With DFT-r2SCAN, we obtain for trigonal Ca$_2$ZrN$_2$ (No. 164) a mean atomic volume of 17.4 Å^3/atom.